Calculated properties

compound	system	theory	remark	result
vapor-phase ligand metathesis of RuOF4 with Al(CH3)2Cl giving RuOClF3 and Al(CH3)2F	-	transition-state theory with Eckart tunneling on ωB97M-V//ωB97X-D3(BJ)	not checked against measurements; overstated, as the saddle lies below the reactants	base-10 logarithm of the high-pressure-limit probability of reaction per collision at 100 °C -0.6; base-10 logarithm of the high-pressure-limit probability of reaction per collision at 200 °C -1.6; base-10 logarithm of the high-pressure-limit probability of reaction per collision at 300 °C -2.2; base-10 logarithm of the high-pressure-limit probability of reaction per collision at 400 °C -2.7
the gas-phase protolysis Al(C2H5)(CH3O)2 + CH3OH → Al(CH3O)3 + C2H6	-	transition-state theory with Eckart tunneling on ωB97M-V//ωB97X-D3(BJ)	this method missed its lab check on rates; overstated, as the saddle lies below the reactants	base-10 logarithm of the high-pressure-limit probability of reaction per collision at 100 °C -4.0; base-10 logarithm of the high-pressure-limit probability of reaction per collision at 200 °C -4.3; base-10 logarithm of the high-pressure-limit probability of reaction per collision at 300 °C -4.5; base-10 logarithm of the high-pressure-limit probability of reaction per collision at 400 °C -4.6
the gas-phase abstraction Co(EtCp)2 + OH → Co(cyclo[C(CH2CH2)CHCHCHCH])(EtCp) + H2O	-	transition-state theory with Eckart tunneling on ωB97M-V//ωB97X-D3(BJ)	not checked against measurements	base-10 logarithm of the high-pressure-limit probability of reaction per collision at 100 °C -3.6; base-10 logarithm of the high-pressure-limit probability of reaction per collision at 200 °C -3.6; base-10 logarithm of the high-pressure-limit probability of reaction per collision at 300 °C -3.6; base-10 logarithm of the high-pressure-limit probability of reaction per collision at 400 °C -3.7
the gas-phase protolysis SiH2I2 + (CH3)3CNH2 → SiH2INHC(CH3)3 + HI	-	transition-state theory with Eckart tunneling on ωB97M-V//ωB97X-D3(BJ)	this method missed its lab check on rates	base-10 logarithm of the high-pressure-limit probability of reaction per collision at 100 °C -6.1; base-10 logarithm of the high-pressure-limit probability of reaction per collision at 200 °C -6.1; base-10 logarithm of the high-pressure-limit probability of reaction per collision at 300 °C -6.1; base-10 logarithm of the high-pressure-limit probability of reaction per collision at 400 °C -6.1
protolytic elimination of HCl from W(OH)2Cl4 + H2O to form W(OH)3Cl3 in the gas phase	-	transition-state theory with Eckart tunneling on ωB97M-V//ωB97X-D3(BJ)	this method missed its lab check on rates	base-10 logarithm of the high-pressure-limit probability of reaction per collision at 100 °C -13.8; base-10 logarithm of the high-pressure-limit probability of reaction per collision at 200 °C -11.9; base-10 logarithm of the high-pressure-limit probability of reaction per collision at 300 °C -10.7; base-10 logarithm of the high-pressure-limit probability of reaction per collision at 400 °C -9.8
gas-phase abstraction Rh(Me-amd)(CO)2 + OH → Rh(CH3NC(CH2)NCH3)(CO)2 + H2O	Me-amd: N,N'-dimethylacetamidinate	transition-state theory with Eckart tunneling on ωB97M-V//ωB97X-D3(BJ)	not checked against measurements; overstated, as the saddle lies below the reactants	base-10 logarithm of the high-pressure-limit probability of reaction per collision at 100 °C -1.5; base-10 logarithm of the high-pressure-limit probability of reaction per collision at 200 °C -2.3; base-10 logarithm of the high-pressure-limit probability of reaction per collision at 300 °C -2.8
vapor-phase ligand metathesis of WOCl4 with Ga(CH3)3 giving WO(CH3)Cl3 and Ga(CH3)2Cl	-	transition-state theory with Eckart tunneling on ωB97M-V//ωB97X-D3(BJ)	not checked against measurements; one step's saddle wasn't found in DFT; overstated, as the saddle lies below the reactants	base-10 logarithm of the high-pressure-limit probability of reaction per collision at 100 °C -5.9; base-10 logarithm of the high-pressure-limit probability of reaction per collision at 200 °C -5.9; base-10 logarithm of the high-pressure-limit probability of reaction per collision at 300 °C -5.9; base-10 logarithm of the high-pressure-limit probability of reaction per collision at 400 °C -5.8
vapor-phase protolysis Si(CH3)2(N(CH3)2)(NH2) + NH3 → Si(CH3)(N(CH3)2)(NH2)2 + CH4	-	transition-state theory with Eckart tunneling on ωB97M-V//ωB97X-D3(BJ)	this method missed its lab check on rates	base-10 logarithm of the high-pressure-limit probability of reaction per collision at 100 °C -32.6; base-10 logarithm of the high-pressure-limit probability of reaction per collision at 200 °C -26.9; base-10 logarithm of the high-pressure-limit probability of reaction per collision at 300 °C -23.1; base-10 logarithm of the high-pressure-limit probability of reaction per collision at 400 °C -20.4